| formula | symmetry | system | functional | result |
|---|---|---|---|---|
| WMo3Se4Te4 | Imm2 | +2.25% biaxial strain in the (010) plane | rVV10 | d_max from W to its first coordination shell 2.784 angstrom; out-of-plane strain ε⊥ for the (010) orientation -1.245 % |
| VWO5 | Pmn21 | +1.2% biaxial strain in the (001) plane | DFT-r2SCAN | d_max from W to its first coordination shell 2.207 angstrom; out-of-plane strain ε⊥ for the (001) orientation -0.826 % |
| WReS4 | Cm | +3% biaxial strain in the (100) plane | r²SCAN+D3(BJ) | d_max from W to its first coordination shell 2.449 angstrom; out-of-plane strain ε⊥ for the (100) orientation -2.234 % |
| orthorhombic WP | - | +1% uniaxial strain along [100] | DFT-PBE | d_max from W to its first coordination shell 2.558 angstrom; mean lateral strain ε_lat -0.282 % |
| Bi2WO6 | Aea2 | - | DFT-PBEsol | d_max from W to its first coordination shell 1.867 angstrom |
| NbVW2 | P2/m | +1.2% uniaxial strain along [010] | DFT-PBE | d_max from W to its first coordination shell 3.206 angstrom; mean lateral strain ε_lat -0.426 % |
| W3MoS8 | Imm2 | -4.5% uniaxial strain along [100] | PBE+D3(BJ) | d_max from W to its first coordination shell 2.419 angstrom; mean lateral strain ε_lat 0.719 % |
| WMoTe4 | Cm | -0.8% uniaxial strain along [010] | rev-vdW-DF2 | d_max from W to its first coordination shell 2.737 angstrom; mean lateral strain ε_lat 0.198 % |
| Re2WTiTe8 | Pm | at 0.5 GPa | PBE+D3(BJ) | d_max from W to its first coordination shell 2.891 angstrom; relative change in volume ΔV/V0 -1.019 % |
| HfWO5 | Pmn21 | at 4 GPa | DFT-r2SCAN | d_max from W to its first coordination shell 2.127 angstrom; relative change in volume ΔV/V0 -2.145 % |
| Nb2WMo | Pmm2 | at 16 GPa | DFT-PBE | d_max from W to its first coordination shell 2.762 angstrom; relative change in volume ΔV/V0 -6.089 % |
| W2MoO9 | Cmmm | +1% biaxial strain in the (010) plane | DFT-PBE | d_max from W to its first coordination shell 1.932 angstrom; out-of-plane strain ε⊥ for the (010) orientation -0.313 % |
| WMoSSe3 | Pmn21 | +0.5% biaxial strain in the (010) plane | PBE+D3(BJ) | d_max from W to its first coordination shell 2.533 angstrom; out-of-plane strain ε⊥ for the (010) orientation -0.191 % |
| WMoC2 | Pmm2 | +0.8% uniaxial strain along [010] | DFT-r2SCAN | d_max from W to its first coordination shell 2.202 angstrom; mean lateral strain ε_lat -0.174 % |
| WTiSi2 | Pmc21 | -1% uniaxial strain along [001] | DFT-PBEsol | d_max from W to its first coordination shell 2.584 angstrom; mean lateral strain ε_lat 0.341 % |
| WMo2ReS8 | Pmm2 | - | PBE+D3(BJ) | d_max from W to its first coordination shell 2.403 angstrom |
| WGeSi | Cmcm | -0.8% uniaxial strain along [100] | DFT (LDA) | d_max from W to its first coordination shell 2.710 angstrom; mean lateral strain ε_lat 0.119 % |
| W2MoC2Si | Amm2 | - | DFT-PBE | d_max from W to its first coordination shell 2.216 angstrom |
| WMo3O12 | Pm | -0.75% biaxial strain in the (001) plane | rev-vdW-DF2 | d_max from W to its first coordination shell 2.038 angstrom; out-of-plane strain ε⊥ for the (001) orientation 1.282 % |
| WO3 | P1 | -1.5% biaxial strain in the (001) plane | DFT-PBE | d_max from W to its first coordination shell 2.048 angstrom; out-of-plane strain ε⊥ for the (001) orientation 2.286 % |
| TaW | Cmmm | -4.5% uniaxial strain along [010] | DFT-r2SCAN | d_max from W to its first coordination shell 2.832 angstrom; mean lateral strain ε_lat 1.792 % |
| NbW2Mo | Cmm2 | -2% biaxial strain in the (010) plane | DFT-PBEsol | d_max from W to its first coordination shell 3.211 angstrom; out-of-plane strain ε⊥ for the (010) orientation 1.785 % |
| NbWO4 | Cmmm | +1.5% uniaxial strain along [100] | DFT-PBEsol | d_max from W to its first coordination shell 2.034 angstrom; mean lateral strain ε_lat -0.256 % |
| WMoSe4 | Pmma | +1% biaxial strain in the (100) plane | PBE+D3(BJ) | d_max from W to its first coordination shell 2.538 angstrom; out-of-plane strain ε⊥ for the (100) orientation -0.386 % |
| W3O8 | Cmmm | -0.75% biaxial strain in the (001) plane | DFT-PBE | d_max from W to its first coordination shell 2.121 angstrom; out-of-plane strain ε⊥ for the (001) orientation 0.077 % |
| W3MoS5Se3 | Pm | at 6 GPa | rev-vdW-DF2 | d_max from W to its first coordination shell 2.522 angstrom; relative change in volume ΔV/V0 -8.655 % |
| HfZrW2Cr2 | Imm2 | -0.8% uniaxial strain along [010] | DFT-PBEsol | d_max from W to its first coordination shell 2.615 angstrom; mean lateral strain ε_lat 0.273 % |
| W3C | Pnma | -0.8% biaxial strain in the (010) plane | DFT-r2SCAN | d_max from W to its first coordination shell 2.221 angstrom; out-of-plane strain ε⊥ for the (010) orientation 0.736 % |
| WMo3Te8 | Imm2 | -0.5% uniaxial strain along [100] | rev-vdW-DF2 | d_max from W to its first coordination shell 2.735 angstrom; mean lateral strain ε_lat 0.092 % |
| WMoS3Se | Cm | +1.5% biaxial strain in the (100) plane | r²SCAN+D3(BJ) | d_max from W to its first coordination shell 2.533 angstrom; out-of-plane strain ε⊥ for the (100) orientation -0.813 % |
| WTi3Si4 | Pmm2 | at 6 GPa | DFT-r2SCAN | d_max from W to its first coordination shell 2.946 angstrom; relative change in volume ΔV/V0 -3.570 % |
| TiWO5 | Pmc21 | +2% biaxial strain in the (001) plane | DFT-PBE | d_max from W to its first coordination shell 1.943 angstrom; out-of-plane strain ε⊥ for the (001) orientation -0.606 % |